When Li2CaMgBr5Cl (P1, No. 1) is calculated with r2SCAN+D3(BJ), the harmonic average of the effective mass of holes over crystal directions is 1.325 m_e.
We ran DFT-PBEsol on MgZn2CdTeSSe2 (Pm, No. 6) and found that its harmonic average of the effective mass of holes over crystal directions is 0.278 m_e, its VRH shear modulus G is 19.99 GPa, its Hill-averaged Young's modulus is 53.45 GPa, its highest phonon frequency at q = 0 for the cell used in the calculation is 302.1 cm-1, its energy of mixing ΔE_mix (reference states: MgZn2CdS2Se2 and MgZn2CdTe2Se2, both in space group Pm) is 20.74 meV per atom and its Hill-averaged Poisson ratio is 0.337.
We ran DFT (LDA) on CsAsSTe (R3m, No. 160) (remark: doubtful) and found that its harmonic average of the effective mass of holes over crystal directions is 0.456 m_e.
When GaB4P4Sb (I-4) is calculated with DFT-r2SCAN, the harmonic average of the effective mass of holes over crystal directions is 0.337 m_e, the VRH shear modulus G is 119.8 GPa, the Hill-averaged Young's modulus is 277.3 GPa, the C11 is 275.2 GPa and the C12 is 53.67 GPa.